Task: estimate the PBEsol result for MnCrPAs in P3m1.
Answer: lattice constant a 3.418 Å, lattice constant c 5.406 Å, density 6.460 g/cm³ and mean distance to the nearest neighbour 2.366 Å

Q: What does PET-OMat-S (machine-learned potential) give for zinc-blende CdSe in F-43m (+1.5% biaxial strain in the (111) plane)?
A: The lowest optical phonon at the zone centre (negative if imaginary) is 148.6 cm⁻¹.

Q: What does PBE give for silver indium molybdate in I-4 (at 10 GPa)?
A: The volume is 12 Å³ per atom.

Q: What does MACE-MPA-0 (machine-learned potential) give for Zn2HgCdS4 in P3m1 (at 2 GPa)?
A: The volume is 23 Å³ per atom.

Task: estimate the SevenNet-l3i5 (machine-learned potential) result for ZrHf4S10 in C2/m.
Answer: shear modulus (Hill average) 36.01 GPa, Young's modulus (Hill average) 96.72 GPa, Poisson's ratio (Hill average) 0.343, longitudinal speed of sound in a polycrystal 4.859 km/s, transverse speed of sound in a polycrystal 2.376 km/s and elastic Debye temperature 295.0 K

Task: estimate the HSE06@PBE result for Cs2Ge2Cl3I3 in P-4m2.
Answer: calculated band gap 0.8 eV

Task: estimate the PBEsol result for Co4GeSi in P-6m2.
Answer: density of states within about 0.2 eV of the Fermi level 1.028 states/eV per atom

Q: What does PBE give for EuNi2As2 in I4/mmm (+1.6% biaxial strain in the (001) plane, other dimensions held)?
A: The net moment is 1.4 μB per atom.